Computed values

[LDA] zirconium nitride (space group I4/mmm), carbon substitutional on nitrogen, under -0.75% of biaxial strain in the (001) plane, 6.25% C: density of states within about 0.4 eV of the Fermi level = 0.311 states/eV per atom
[PBE] ordered Hf0.5Zr0.5N (space group P3m1): density of states within about 0.4 eV of the Fermi level = 0.326 states/eV per atom
[PBEsol] TaWMo2N4 (space group P3m1), neutral missing nitrogen atom (next to 1 Mo and 3 W), 32-atom cell: density of states within about 0.4 eV of the Fermi level = 0.613 states/eV per atom
[r2SCAN] SrCu2O3 (space group Pmmn), yttrium substitutional on strontium, 1 in 8: density of states within about 0.4 eV of the Fermi level = 0.308 states/eV per atom
[PBE] VNbC2 (space group R-3m), neutral oxygen in an interstitial position, 28-atom cell: density of states within about 0.4 eV of the Fermi level = 0.423 states/eV per atom
[rSCAN] BaCuRuAs2 (space group I-4m2): density of states within about 0.4 eV of the Fermi level = 0.719 states/eV per atom
[r2SCAN] Si4C3Ge (space group Pmm2): density of states within about 0.4 eV of the Fermi level = 0.094 states/eV per atom
[r2SCAN] TaNbCN (space group R3m), neutral missing nitrogen atom, 28-atom cell: density of states within about 0.4 eV of the Fermi level = 0.307 states/eV per atom
[PBEsol] YIn3N4 (space group Pm-3m), oxygen substitutional on nitrogen (next to 6 In), 1 in 16: density of states within about 0.4 eV of the Fermi level = 0.052 states/eV per atom
[PBE] thiospinel CuTi2S4 (space group Fd-3m), Cl substituting for S, 6.25% Cl (remark: doubtful): density of states within about 0.4 eV of the Fermi level = 0.533 states/eV per atom
[optB88-vdW] Sc4IrCuZn2 (space group R-3m) (remark: doubtful: the average over energy may be far from the value at the Fermi level itself, and can even change the other way): density of states within about 0.4 eV of the Fermi level = 0.668 states/eV per atom
[r2SCAN] Sn2Si4CGe5 (space group P1), bismuth substitutional on tin (site 1 of 2), 1 in 4: density of states within about 0.4 eV of the Fermi level = 0.130 states/eV per atom
[PBEsol] Co3NiSi4 (space group R3), aluminum substitutional on silicon (next to 6 Co, 1 Ni and 6 Si), 12.5% Al: density of states within about 0.4 eV of the Fermi level = 0.294 states/eV per atom
[PBEsol] Si2CGe (space group P63mc), phosphorus substitutional on carbon, 1 in 8: density of states within about 0.4 eV of the Fermi level = 0.196 states/eV per atom
[PBE] rocksalt yttrium bismuthide (space group Fm-3m), neutral missing yttrium atom, 32-atom cell: density of states within about 0.4 eV of the Fermi level = 0.294 states/eV per atom
[AM05] ω-tungsten diboride: density of states within about 0.4 eV of the Fermi level = 0.265 states/eV per atom
[PBE] potassium (space group Im-3m), rubidium substitutional, 1 in 32: density of states within about 0.4 eV of the Fermi level = 0.789 states/eV per atom
[PBEsol] NbFeCo3Cu3 (space group P-4m2): density of states within about 0.4 eV of the Fermi level = 0.759 states/eV per atom, spin polarisation near the Fermi level = -47.44 %, largest spin moment on one atom = 2.792 μB
[LDA] ReFe3 (space group P63/mmc), cadmium substitutional on rhenium, 25% Cd: density of states within about 0.4 eV of the Fermi level = 1.249 states/eV per atom, spin polarisation near the Fermi level = -8.93 %, net spin moment of the cell = 5.451 μB, largest spin moment on one atom = 1.165 μB
[PBE+D3(BJ)] Si5C4Ge (space group Cm), neutral H interstitial, 30-atom cell: density of states within about 0.4 eV of the Fermi level = 0.053 states/eV per atom
[PBE] CoSi2 (space group I4/mmm), neutral C interstitial, under -1.2% of biaxial strain in the (001) plane, 24-atom cell: density of states within about 0.4 eV of the Fermi level = 0.225 states/eV per atom
[PBE] Mn2RuPtP2 (space group Pmn21): density of states within about 0.4 eV of the Fermi level = 0.431 states/eV per atom, spin polarisation near the Fermi level = -22.33 %, largest spin moment on one atom = 3.059 μB
[LDA] Ga2AlBi3 (space group P3m1), thallium substitutional on aluminum, 1 in 4: density of states within about 0.4 eV of the Fermi level = 0.109 states/eV per atom
[r2SCAN] ZrTiNO (space group R3m), neutral missing zirconium atom, 28-atom cell: density of states within about 0.4 eV of the Fermi level = 0.353 states/eV per atom
[optB86b-vdW] ZrVS4 (space group P-6m2), arsenic substitutional on sulfur (next to 3 Zr), under +1% of biaxial strain in the (0001) plane, 1 in 16: density of states within about 0.4 eV of the Fermi level = 0.583 states/eV per atom, spin polarisation near the Fermi level = -12.80 %, net spin moment of the cell = 2.811 μB, largest spin moment on one atom = 0.712 μB
[optB88-vdW] ordered Hf0.5Zr0.5STe (space group Pm), arsenic substitutional on sulfur (site 2 of 4), 25% As: density of states within about 0.4 eV of the Fermi level = 0.304 states/eV per atom
[GFN1-xTB (tight binding)] NbWS2Se2 (space group P-6m2), Ta substituting for Nb, 1 in 4: density of states within about 0.4 eV of the Fermi level = 0.537 states/eV per atom
[rev-vdW-DF2] TiPtSe2Te2 (space group Pm), neutral missing titanium atom, 24-atom cell: density of states within about 0.4 eV of the Fermi level = 0.377 states/eV per atom
[LDA] Nb4Sn4S11ClSe4 (space group P3m1) (remark: doubtful): density of states within about 0.4 eV of the Fermi level = 0.369 states/eV per atom
[GFN1-xTB (tight binding)] Si3CGe2 (space group P3m1), neutral carbon-on-silicon antisite defect (next to 4 Ge), 24-atom cell: density of states within about 0.4 eV of the Fermi level = 0.117 states/eV per atom
[PBEsol] Sn2SiGe3 (space group P3m1): density of states within about 0.4 eV of the Fermi level = 0.093 states/eV per atom
[PBEsol] CeLaFe2Si2 (space group P4mm), Sr substituting for La, 1 in 4: density of states within about 0.4 eV of the Fermi level = 1.375 states/eV per atom